Calculated properties

When Zr36B18N18Cl [Cm, No. 8] (without spin polarization) is calculated with r²SCAN, the crystal density is 6.59 g cm⁻³, the cohesive energy (E_coh) is 6.83 eV atom⁻¹ and the total DOS at the Fermi energy is 0.292 per eV per atom.

We ran r2SCAN+rVV10 on LiGe3SbTe5 [Cm, No. 8] (without spin polarization) and found that its crystal density is 5.93 g cm⁻³, its cohesive energy (E_coh) is 3.11 eV atom⁻¹ and its total DOS at the Fermi energy is 0.01 per eV per atom.

When Pb2CdI6 [P-31m, No. 162] is calculated with r2SCAN+rVV10, the crystal density is 5.85 g cm⁻³, the energy relative to competing phases is 11 meV per atom and the cohesive energy (E_coh) is 2.52 eV atom⁻¹.

When BiCuO2 [P21/m, No. 11] is calculated with vdW-DF3-opt2, the crystal density is 7.76 g cm⁻³ and the energy relative to competing phases is 16 meV per atom.

We ran r²SCAN on TlLuS2 [R-3m, No. 166] and found that its crystal density is 7.35 g cm⁻³, its energy relative to competing phases is -36 meV per atom and its cohesive energy (E_coh) is 4.76 eV atom⁻¹.

When IrSi3P3 [P1, No. 1] is calculated with r2SCAN+rVV10, the crystal density is 5.29 g cm⁻³, the energy relative to competing phases is 114 meV per atom and the cohesive energy (E_coh) is 5.09 eV atom⁻¹.

We ran r2SCAN+U on FeGeO3 clinopyroxene [C2/c, No. 15] and found that its crystal density is 5.11 g cm⁻³ and its energy relative to competing phases is 8 meV per atom.

When Ba3Ti2O7 [I4/mmm, No. 139] (without spin polarization) is calculated with r²SCAN, the crystal density is 6.01 g cm⁻³ and the cohesive energy (E_coh) is 6.28 eV atom⁻¹.

We ran r2SCAN+U on Zn2FeAlTi2(PO4)6 [R3, No. 146] and found that its crystal density is 3.43 g cm⁻³ and its energy relative to competing phases is 7 meV per atom.

We ran r2SCANh on SrY2O [R-3m, No. 166] and found that its crystal density is 4.44 g cm⁻³ and its energy relative to competing phases is 293 meV per atom.

We ran r2SCAN+rVV10 on Sc3Ga5 [Pnma, No. 62] and found that its crystal density is 5.62 g cm⁻³, its energy relative to competing phases is -17 meV per atom, its cohesive energy (E_coh) is 4.15 eV atom⁻¹ and its total DOS at the Fermi energy is 0.46 per eV per atom.

When Mn2Fe3Al4 [P-31m, No. 162] (without spin polarization) is calculated with r²SCAN, the crystal density is 6.19 g cm⁻³, the cohesive energy (E_coh) is 3.80 eV atom⁻¹ and the total DOS at the Fermi energy is 1.392 per eV per atom.

We ran r²SCAN on Ni2Ga3 [P-3m1, No. 164] and found that its crystal density is 7.98 g cm⁻³, its energy relative to competing phases is -36 meV per atom, its cohesive energy (E_coh) is 3.98 eV atom⁻¹ and its total DOS at the Fermi energy is 0.26 per eV per atom.

We ran r²SCAN on Zn3P2S8 [P-4n2, No. 118] and found that its crystal density is 3.06 g cm⁻³, its energy relative to competing phases is -4 meV per atom and its cohesive energy (E_coh) is 3.26 eV atom⁻¹.

We ran r2SCAN+rVV10 on Sc15In16ZrS48 [P1, No. 1] and found that its crystal density is 3.69 g cm⁻³, its energy relative to competing phases is 62 meV per atom and its cohesive energy (E_coh) is 4.66 eV atom⁻¹.

When Ca7Sn16WO32 [P1, No. 1] is calculated with r²SCAN, the crystal density is 5.62 g cm⁻³, the energy relative to competing phases is 181 meV per atom and the cohesive energy (E_coh) is 4.93 eV atom⁻¹.

We ran r²SCAN on MgBe2N2 [P-3m1] and found that its crystal density is 3.09 g cm⁻³, its energy relative to competing phases is -93 meV per atom and its cohesive energy (E_coh) is 4.99 eV atom⁻¹.

When Y5Zn2Bi [I4/mcm, No. 140] is calculated with r²SCAN, the crystal density is 6.06 g cm⁻³, the energy relative to competing phases is -11 meV per atom, the cohesive energy (E_coh) is 3.74 eV atom⁻¹ and the total DOS at the Fermi energy is 0.63 per eV per atom.

When K2PbO2 [P-1] is calculated with r2SCAN+rVV10, the crystal density is 4.84 g cm⁻³, the energy relative to competing phases is -8 meV per atom and the cohesive energy (E_coh) is 3.56 eV atom⁻¹.

We ran r2SCAN+rVV10 on Ta2S [P4/nmm, No. 129] and found that its crystal density is 12.90 g cm⁻³, its energy relative to competing phases is 50 meV per atom, its cohesive energy (E_coh) is 7.28 eV atom⁻¹ and its total DOS at the Fermi energy is 0.61 per eV per atom.

When SbSe2 [C2/m] is calculated with optB86b-vdW, the crystal density is 5.73 g cm⁻³ and the energy relative to competing phases is 0 meV per atom.

When Rb2LiYF6 [Fm-3m] is calculated with r²SCAN, the crystal density is 4.08 g cm⁻³, the energy relative to competing phases is 30 meV per atom and the cohesive energy (E_coh) is 4.85 eV atom⁻¹.

We ran r²SCAN on Zr2Fe2Co15 [R-3m, No. 166] and found that its crystal density is 8.48 g cm⁻³, its energy relative to competing phases is 55 meV per atom, its cohesive energy (E_coh) is 4.91 eV atom⁻¹ and its total DOS at the Fermi energy is 0.76 per eV per atom.

We ran r²SCAN on Sc8OsV7O32 [C2] and found that its crystal density is 4.70 g cm⁻³, its energy relative to competing phases is 46 meV per atom and its cohesive energy (E_coh) is 6.40 eV atom⁻¹.